DFT (LDA) gives K₂BrF [P4/mmm, #123] (remark: doubtful: the cell and its end members may not have kept one structure) an E_mix (ref. KF and KBr, both Fm3̄m) of 198.1 meV/atom.